- clean (110)-oriented RuAl surface, C atom (bonded to 3 H and C; C-C 1.53 Å; one of 2 alike) of intact adsorbed GaEt3, surface coverage 1.00 nm⁻²: PBEsol ΔSCF on r²SCAN+rVV10 geometries (remark: its lab check passed, but had no case like this; partly dissociated, with a bond stretched by over 18%; at best metastable, as a reacted form is lower) core-level C 1s binding energy (from the Fermi level, calibrated to one measured line) 284.55 eV
- hydroxylated monoclinic HfO2(-111), with 2.3 terminal OH and 2.3 bridging OH per nm², C atom (bonded to 3 C and Ru; one of 3 alike) of intact adsorbed (2,4-dimethylpentadienyl)(ethylcyclopentadienyl)ruthenium, coverage 0.76 per nm²: HSE06 ΔSCF on r²SCAN+rVV10 geometries (remark: its lab check passed, but had no case like this) core-level C 1s binding energy (from the vacuum level of the adsorbate-free surface, calibrated to one measured line) 290.31 eV
- clean Si(100)-p(2×2) with buckled dimers, C atom (in C4F6, which has no bond to the surface; bonded to 2 F and 2 C; one of 2 alike) of reacted octafluorocyclobutane (split into C4F6 (with no bond to the surface) and 2 × F (on Si)), surface coverage 0.85 nm⁻²: HSE06 ΔSCF on r²SCAN+rVV10 geometries (remark: its lab check passed, but had no case like this; other products may be lower) core-level C 1s binding energy (from the vacuum level of the adsorbate-free surface, calibrated to one measured line) 296.13 eV
- dried amorphous SiO2, with strained, exposed Si and 1.4 free OH per nm², C atom (in C2H5; bonded to 2 H and C, and to Si of the surface) of reacted AlEt3 (split into C4H10Al (on O) and C2H5 (on Si)), coverage 0.69 per nm²: HSE06 ΔSCF on r²SCAN+rVV10 geometries (remark: its lab check passed, but had no case like this; one small patch, and a learned potential made the glass; the surface is metastable, as it has a lower form; other products may be lower) core-level C 1s binding energy (from the vacuum level of the adsorbate-free surface, calibrated to one measured line) 290.34 eV
- (2×2)-O/Ru(0001) (0.25 ML, hcp hollow), C atom (bonded to 2 O) of intact adsorbed CO2, surface coverage 0.99 nm⁻²: RPBE ΔSCF on r²SCAN+rVV10 geometries core-level C 1s binding energy (from the Fermi level, calibrated to one measured line) 288.94 eV
- adsorbate-free Al(111), C atom (in C2H6Si; bonded to 3 H and Si; one of 2 alike) of the adsorbed product of the step SiMe3* → SiMe2* + Me* (earlier: SiMe3(NMe2) dissociates at its bond to NMe2), surface coverage 0.91 nm⁻²: RPBE ΔSCF on r²SCAN+rVV10 geometries (remark: its lab check passed, but had no case like this; the product may have lower forms) core-level C 1s binding energy (from the Fermi level, calibrated to one measured line) 283.89 eV
- bare NiSi(010), in the setting Pnma, whose b is the shortest axis, C atom (bonded to H and 2 C, and to Si of the surface; one of 3 alike) of intact adsorbed benzene, coverage 0.89 per nm²: RPBE ΔSCF on r²SCAN+rVV10 geometries (remark: its lab check passed, but had no case like this; the thin slab distorts; the surface is metastable, as it has a lower form) core-level C 1s binding energy (from the Fermi level, calibrated to one measured line) 284.55 eV
- bare CoSi2(111), ending in a Si-Co-Si trilayer, C atom (in C4CoO4; bonded to O and Co, and to Co and Si of the surface) of reacted Co2(CO)8 (split into 2 × C4CoO4 (on Co and Si)), coverage 0.91 per nm²: RPBE ΔSCF on r²SCAN+rVV10 geometries (remark: its lab check passed, but had no case like this; other products may be lower) core-level C 1s binding energy (from the Fermi level, calibrated to one measured line) 285.41 eV